First-principles data

Within r²SCAN, a (001)-oriented surface of MoIrAl in No. 74 (11.2 Å thick film) is found to have a mean nearest-neighbor separation of 2.445 Å, a vertical distance between the film's topmost and bottommost nuclei of 10.19 Å and a minimum interatomic distance of 2.365 Å.

A (10-10)-oriented surface of ZrNiAl in No. 189 (11.8 Å thick film) was studied in r²SCAN, where its mean nearest-neighbor separation equals 2.537 Å, its vertical distance between the film's topmost and bottommost nuclei equals 10.49 Å and its minimum interatomic distance equals 2.425 Å.

Within r²SCAN, the (11-20) surface of CaLaPd2As2 in P-3m1 (6.4 Å film) is found to have a mean nearest-neighbor separation of 2.656 Å, a vertical distance between the film's topmost and bottommost nuclei of 4.567 Å and a minimum interatomic distance of 2.453 Å.

Within r²SCAN, a (100)-oriented surface of Pt8In in No. 139 (12.6 Å thick film) is found to have a mean nearest-neighbor separation of 2.736 Å, a vertical distance between the film's topmost and bottommost nuclei of 11.04 Å and a minimum interatomic distance of 2.707 Å.